WAlN₂ (#156) by MS-PBEl -> density of states within about 0.2 eV of the Fermi energy 0.241 states/eV per atom
Sc₅NiAg₄ (#123), (110) surface plane, t_film = 4.6 Å by GGA-PBEsol -> work function φ 3.44 eV